β-Si3N4(0001) with 6.0 NH2/nm² and 6.0 NH/nm², band of the N-H stretch of weakly hydrogen-bonded NH bonded to two Si (3 modes per cell) at the reacting site before the step N-H* + HfBr4 → N-HfBr3* + HBr, 1.5 nm² surface cell by rev-vdW-DF2 (remark: not checked against measurements) → infrared band strength per cell for out-of-plane polarisation 38 km/mol